Simulation summary

According to r2SCAN meta-GGA, an extra Cu atom in amorphous GeSe (charge +1, mean over cells) (remark: a learned potential made the glass) has a Bader charge of Cu at the transition state of migration of 0.39 e, a total magnetization at the diffusion saddle point of 0 μB, a NN distance of Cu (migration transition state, TS) of 2.33 Å and an E_strain of the glass (transition state of migration) of 0.36 eV.

According to harmonic transition-state theory on RPBE//rev-vdW-DF2, the elementary step MoO(OH)Br₂* + * → MoOBr₂* + OH* on Mo(110) (remark: further bonds break past the saddle) has a lg(k_fwd/s⁻¹) at 200 °C of 4.2, a lg(k_fwd/s⁻¹) at 300 °C of 5.8, a lg(k_fwd/s⁻¹) at 400 °C of 7.0 and a log10 of the backward rate constant in site⁻¹ s⁻¹ at 300 °C and unit coverages of 4.5.

At the TASK on r²SCAN geometries level, InAs (space group F-43m) doped with 5.6×10²⁰ cm⁻³ Be occupying 3.12% of the In sublattice (neutral dopant repeated periodically, cell clamped at the dopant-free r2SCAN+rVV10 lattice, SO coupling ignored) (remark: not checked against measurements) shows a number of delocalised holes introduced per dopant of 1.

According to optB88-vdW//rev-vdW-DF2, the surface reaction CCHCHCCHCHCH₂CO(ads) + O(ads) → CCHCHCCHCHCHCO(ads) + OH(ads) on Rh(211) (remark: the same calculation in rev-vdW-DF2 missed its lab check) has a transition-state energy relative to the separately adsorbed reactants of 1.47 eV.

According to ωB97M-V//ωB97X-D3(BJ), the gas-phase ion-pair formation e⁻ + AlCl(OtBu) → Al(OtBu)⁺ + Cl⁻ + e⁻ (remark: not checked against measurements) has a thermochemical onset at 0 K of 7.86 eV.

At the r²SCAN+rVV10 level, a free-standing (011) film of 8 cation layers cut from polar orthorhombic (Pca21) Hf0.5Zr0.5O2 (polar axis c, Hf and Zr in alternate planes, with 1 NH3 taken up on each face per 37 Å² cell) (remark: not checked against measurements; it may have no barrier to the lower form; only metastable) shows an effective coordination number CN_eff for cation plane 7, starting from the surface with positive polarization charge of 6.3 and an effective coordination number CN_eff for cation plane 8, starting from the surface with positive polarization charge of 5.8.

At the r2SCAN meta-GGA level, the 12 O atoms (those within 4 Å of the defect) at an O vacancy (charge +2; the missing O was bonded to 3 In; nearest metals In at 2.2 Å, In at 2.2 Å, In at 2.8 Å, In at 3.3 Å and In at 3.6 Å) in a-In-Zn-O (cation ratio In:Zn = 2:1) (remark: not checked against measurements; a learned potential made the glass; includes a lasting rearrangement of the glass; without the cell's charged background, about 0.2 eV higher per unit of positive charge) shows a mean initial-state ΔEB(O 1s) relative to the same atoms with no defect of 0.17 eV.

At the rev-vdW-DF2//r²SCAN+rVV10 level, the reaction O-H* + MoO2Cl2 → O-MoO2Cl* + HCl at a full inhibitor layer of benzotriazole (bound by benzotriazole + OH* → C6H4N3* + H2O; 3.6 per nm²) on amorphous Al2O3 with 7.2 OH per nm² (1.11 nm² cell) (remark: not checked against measurements; one patch of a glass that a learned potential made; the slab has a lower form) shows a ΔETS (vs. separated reactants) of 1.15 eV, a reaction barrier from the adsorbed state of 1.57 eV, a reaction energy from the separated reactants to the adsorbed products of 0.66 eV and an E(separated products) − E(separated reactants) of 1.12 eV.

According to HSE06 ΔSCF on r²SCAN+rVV10 geometries, an N atom (in Cl2H3HfN2; bonded to H, N and Hf) of the adsorbed product of the step N-HfCl3* + N2H4 → N-HfCl2(NHNH2)* + HCl (earlier: HfCl4 binds at N-H and loses Cl as HCl) on (0001)-oriented β-Si₃N₄ with surface concentrations of 6.0 × 10¹⁴ NH₂/cm² and 6.0 × 10¹⁴ NH/cm² (θ = 0.67 nm⁻²) (remark: its lab check passed, but had no case like this; the product may have lower forms) has a N 1s core-electron binding energy (CEBE) from the adsorbate-free substrate's vacuum level on a scale anchored to one measured line of 402.24 eV and an EB(N 1s) − EB(substrate N 1s) of 1.80 eV.

At the ωB97X-D3(BJ) level, gaseous C2HF3⁺ (doublet, cation of: trifluoroethylene) shows a sum of Hirshfeld atomic spin populations over the CH group of 0.43 and a Hirshfeld spin on the C not bound to H of 0.27.

At the r²SCAN+rVV10 level, P42/nmc tetragonal HfO₂:(Nb,N), Nb on 12.5% of cation sites, N on 6.25% of anion sites (zero stress, one Hf₂₈Nb₄O₆₀N₄ special quasirandom structure (SQS)) (remark: the tetragonal cell is distorted, and is tetragonal only on average) shows an ECN of N of 2.6 and an average bond length of N of 2.016 Å.

According to optB88-vdW//r²SCAN+rVV10, the reaction O-H* + MoOF4 → O-MoF4(OH)* on hydroxylated monoclinic ZrO₂ (-111) surface with a bridging OH density of 4.5 nm⁻² (slab cell with a surface area of 1.33 nm²) (remark: r2SCAN+rVV10 missed its lab check on barriers; other bonds change too) has a ΔETS (vs. separated reactants) of -1.18 eV.

According to DFT (PBEsol), P42/nmc tetragonal ZrO₂:(Gd,F), Gd on 6.25% of cation sites, F on 3.12% of anion sites (zero stress, one Zr₃₀Gd₂O₆₂F₂ special quasirandom structure (SQS)) (remark: the same calculation in r2SCAN+rVV10 missed its lab check) has an energy relative to the polar o-phase (Pca2_1) of 22.7 meV per formula unit.

At the ωB97M-V//ωB97X-D3(BJ) level, gaseous TiClBr3 (name: tribromochlorotitanium) shows a Br 4p contribution to the orbital from which the electron is removed in vertical ionisation of 100 % and an RMS radius of the orbital vacated by vertical ionization of 2.5 Å.

At the harmonic transition-state theory on optB88-vdW//rev-vdW-DF2 level, CH₃NC(CH₃)O(ads) → CH₃C(O)NCH₂(ads) + H(ads) on the Ru(10-15) surface (remark: the same calculation in rev-vdW-DF2 missed its lab check on barriers) shows a lg(k_fwd/s⁻¹) at 200 °C of 5.1, a lg(k_fwd/s⁻¹) at 300 °C of 6.4, a lg(k_fwd/s⁻¹) at 400 °C of 7.3 and a log10 of the backward rate constant in site⁻¹ s⁻¹ at 300 °C and unit coverages of 5.5.

At the r2SCAN meta-GGA level, an O atom (bonded to 1 In, 1 Ga and 1 Zn at 1.85 to 2.11 Å) in InGaZnO₄ (amorphous, low density, 4.75 g/cm³) (pristine structure from quench run 4) (remark: such values missed their lab check; a learned potential made the glass) shows an electric quadrupole coupling constant C_Q of the O-17 nucleus of 3.06 MHz and an asymmetry ηQ of the quadrupole coupling tensor of 0.47.

At the rev-vdW-DF2//r²SCAN+rVV10 level, EtOH adsorbed on bare anatase TiO2(101) (adsorbed as the whole molecule, 0.86 per square nanometre) shows an Ead (negative values indicate attraction to the surface) of -1.06 eV.

At the scalar-relativistic Hartree-Fock level, an isolated neutral Ne–I atom pair (state: lowest found, energy reference: free atoms) (remark: not checked against measurements) shows a pair potential V(r) at r = 3 Å of 0.096 eV.

At the r2SCAN meta-GGA level, the Σ9 (114)[1-10] symmetric tilt grain boundary in rock-salt HfN (remark: not checked against measurements) shows a separation work with plain, relaxed crystal surfaces as the final state of 2.46 J/m² and a bulk cleavage energy on the grain boundary planes of 4.25 J/m².

According to DFT (PBEsol), interstitial N at the coincidence interface of tetragonal MoSi2(110) with Ta-terminated WC-type TaN(0001) (one solute atom per 0.71 nm², matched at 4:9 surface cells, rotated by 0.1°, TaN strained by 2.8% and 2.5%) (remark: the same calculation in r2SCAN missed its lab check; an idealized interface, with no sites tried inside the TaN; the conductor would break within itself first) has a Rice-Wang change in cleavage work per impurity atom (negative when embrittling), impurity left on the TaN side of the cleaved interface of -1.36 eV.

At the transition-state theory on optB88-vdW//r²SCAN+rVV10 level, dimethylbis(methylcyclopentadienyl)hafnium adsorbed on a full inhibitor layer of bis(dimethylamino)dimethylsilane (bound by SiMe2(NMe2)2 + H* → SiC4H12N* + C2H7N; 2.1 per nm²), less one molecule per cell, on a-SiO₂ slab with 4.1 surface OH per nm² (slab cell with a surface area of 1.45 nm²) (remark: not checked against measurements; one patch of a glass that a learned potential made; the reference layer relaxed to a lower form; the slab has a lower form; with estimated vibrations) shows an Arrhenius activation energy of molecular desorption at 250 °C of 1.12 eV, a common logarithm of k_des in s⁻¹ for the molecularly adsorbed species leaving intact at 150 °C of 5.0, a common logarithm of k_des in s⁻¹ for the molecularly adsorbed species leaving intact at 250 °C of 7.6 and a common logarithm of k_des in s⁻¹ for the molecularly adsorbed species leaving intact at 350 °C of 9.3.

At the DFT (PBEsol) level, TaPtTe₅ in Cmcm (r²SCAN geometry, a < b < c setting) (remark: without dispersion, so weakly bound layers or chains may lie too far apart) shows a ballistic conductance per unit area across the (111) plane of 0.242 ×10¹⁵ S/m².

At the PBEsol (partly with r²SCAN force constants) + T-matrix and Boltzmann transport level, La(Ge) in zincblende Ge₀.₅Si₀.₅ (chemically ordered cell, 1E20 defects/cc, each of charge -1, La relaxes to a quasi-interstitial position next to its vacated site, carrier scattering of phonons omitted) (remark: the same calculation in r2SCAN missed its lab check on dopants that give free carriers; from a small supercell, whose images affect the defect strongly; the real, disordered material conducts heat much less well; rough, as an atom is too loosely held to be harmonic) shows a LTC at 300 K with the defect modelled solely by its mass difference ΔM of 61.3 W m⁻¹ K⁻¹ and a LTC at 300 K with the defect modelled solely by changes in interatomic force constants of 21.1 W m⁻¹ K⁻¹.

According to scalar-relativistic MP2, an isolated neutral Ar–W atom pair (state: lowest found, energy reference: free atoms) (remark: not checked against measurements; lacks spin-orbit coupling, which matters here) has a pair potential V(r) at r = 1.6 Å of 12.19 eV, a pair potential V(r) at r = 1.8 Å of 5.542 eV, a pair potential V(r) at r = 2 Å of 2.797 eV, a pair potential V(r) at r = 2.2 Å of 1.482 eV, a pair potential V(r) at r = 2.4 Å of 0.755 eV and a pair potential V(r) at r = 2.6 Å of 0.394 eV.